First-principles data

PBEsol predicts that silicon replacing nitrogen (site 4 of 5) in RbCN$_{5}$O$_{2}$ (P1, No. 1) (substitution level 1/20) (remark: doubtful: it relaxed to a cell whose proportions differ from the given one's by over 8%) has a substitution energy E$_{sub}$ of -2.16 eV. r2SCAN+D3(BJ) gives copper replacing tantalum in 2H-TaSe$_{2}$ (P6$_{3}$/mmc, No. 194) (substitution level 1/8) a substitution energy E$_{sub}$ of 3.11 eV.